Calculations on LaHg2 (P6/mmm) with GGA-PBEsol yield a C13 of 44.46 GPa, a C33 of 56.71 GPa, a C44 of 24.57 GPa, a VRH Poisson's ratio of 0.299, a longitudinal acoustic velocity (polycrystalline average) of 2.906 km s⁻¹ and an isotropic aggregate VS of 1.557 km s⁻¹.
With GGA-PBEsol, we obtain for delta-niobium dihydride (-1.2% [001] uniaxial strain) a min. optical phonon freq. at Γ (imag. as negative) of 1118 cm^-1, a phonon contribution to the basal-plane electrical resistivity at 300 K of 11.00 μΩ·cm, a ρph(300 K) along c of 12.08 μΩ·cm, an electron-phonon mass enhancement parameter λ of 0.398 and a 300 K electron mean free path of 7.563 nm.
Calculations on TiTaMo2 (P4mm) with r²SCAN yield a heat of formation of -0.08 eV atom⁻¹.
Calculations on face-centered cubic palladium (under 10 GPa) with GGA-PBEsol yield a lattice constant a of 3.819 Å, a calculated density of 12.69 g/cm³, an average nearest-neighbor distance of 2.701 Å, a shortest Pd nearest-neighbour distance of 2.701 Å, a maximum distance from Pd to its first-shell neighbors of 2.701 Å and a ΔV/V0 of -4.257 %. When Pd (Fm-3m) at ambient pressure is measured, a = 3.88 Å and the density is 12 g/cm³ (at STP).
With MEAM (force field), we obtain for fcc aluminium (-2% [001] uniaxial strain) an E(ε) − E(0) of 1.519 meV per atom and an applied uniaxial stress (σ > 0 for tension) of -1.479 GPa.
Calculations on O3-NaRhO2 (+2% biaxial strain parallel to (0001)) with PBEsol on HSE06 bands+SOC yield a mean mobility of electrons over crystal directions at 300 K of 38.60 cm² V⁻¹ s⁻¹, an average in-plane electron mobility at 300 K (strain plane) of 43.98 cm² V⁻¹ s⁻¹ and a mobility of electrons along the normal to the strained plane at T = 300 K of 27.85 cm² V⁻¹ s⁻¹.
With DFT-LDA, we obtain for rock-salt BaSe (Fm-3m) a bulk modulus of 44 GPa. As measured, BaSe (Fm-3m) has a bulk modulus of 39.6 GPa (298 K, isothermal).
Calculations on Mg3ZnO4 (Pm-3m) (-2% biaxial strain parallel to (001)) with r²SCAN yield a calculated Eg^dir of 4.502 eV.